## NbV2W3 (space group No. 12)
r²SCAN results
states at Fermi level with spin-orbit coupling: 0.80 per eV per atom
cohesive energy with spin-orbit coupling: 6.42 eV/atom